First-principles data

crystal; space group; system; method; remark; result
orthorhombic Y-Rh-Ga compound Y₃RhGa₃; Cmcm, orthorhombic; -; r²SCAN; -; volume per atom 21.5 Å³/atom
CdInAsS; R3m; -; r²SCAN; -; heat of formation -0.58 eV/atom
D019 AlZr₃(202̄1) surface; -; -; r²SCAN; -; vacuum work function 3.85 eV
tetragonal dicalcium germanate; I4₁/acd, tetragonal; neutral missing O atom, O-rich; r²SCAN; -; formation energy E_f 5.03 eV
L12 Ni₃Sn; -; -; r2SCAN, from the Fermi surface; -; mean plasma frequency 1.74 eV
orthorhombic Hf₃Bi₂Sb (hafnium bismuth antimonide); Cmcm, orthorhombic; (010) surface; r2SCAN+rVV10; -; vacuum work function 4.37 eV
rhombohedral platinum monoboride(0001) surface; R3̄m, rhombohedral; slab: large; RPBE; -; *CO adsorption energy ΔE from RPBE -1.64 eV
tetragonal Ag₂BeSiTe₄; I4̄2m, tetragonal; no spin; r²SCAN; -; heat of formation -0.14 eV/atom
hexagonal Hf₂Ti₃Ge₃ (hafnium titanium germanide); P6₃/mcm, hexagonal; -; r²SCAN; -; net magnetic moment μ 0.00 μ_B/atom
LiGaMo2O8; P-1; (10-1) surface; HSE06, as a correction to r2SCAN+rVV10; about 0.5 eV more on a face of like energy; "ionization energy (HSE06) 9.21 eV; electron affinity (EA) from the HSE06 hybrid functional 4.41 eV"
Ni16GeSi15O48; P1; -; r2SCAN+U; -; volume per atom 10.8 Å³/atom
orthorhombic ordered Ta₀.₅Nb₀.₅(001) surface; Cmmm, orthorhombic; -; r²SCAN; on the Nb side of (001), next to Nb; "r2SCAN E_act for surface dissociation of CH₄ (gas-phase initial state) 0.592 eV; r²SCAN co-adsorption energy of adjacent CH₄ fragments -1.24 eV; CH₄ dissociation TS energy (r2SCAN) 0.59 eV"
monoclinic NiCrTe₄ (nickel chromium telluride); C2/m, monoclinic; -; r2SCAN+rVV10; -; "volumetric mass density 6.91 g/cc; energy relative to competing phases 37 meV atom⁻¹; cohesive energy (E_coh) 3.36 eV/atom; density of states at the Fermi level 0.37 per eV per atom"
β-mercury(II) chromate; -; -; r²SCAN; -; volume per atom 15.0 Å³/atom
orthorhombic Y-Cu-Al compound YCu₆Al₆(031) surface; Immm, orthorhombic; -; r²SCAN; -; surface energy σ 1.68 J/m^2
orthorhombic platinum digermanide; Pnnm, orthorhombic; -; r²SCAN; -; "modulus of rigidity 61 GPa; Young modulus 158 GPa"